DFT results

Q: What does ωB97X-D3(BJ) give for gaseous NbI3 (name: niobium triiodide)?
A: The ZPE correction is 0.053 eV.

Task: estimate the ωB97X-D3(BJ) result for gaseous Ir(acac)(cod)⁻ (doublet, anion of: (acetylacetonato)(1,5-cyclooctadiene)iridium).
Answer: ZPE correction 8.026 eV